First-principles data

ZnMgO2 (Pmc21, no. 26), sodium substituting for magnesium (NaMg), ordered phase of the alloy
functional: r2SCAN meta-GGA
Q_Bader(Na), q = -1: 0.85 e

AlGa7As8 (F-43m, no. 216), sodium interstitial defect (Na_{i}), ordered phase of the alloy
functional: r2SCAN meta-GGA
Q_Bader(Na), q = +1: 0.80 e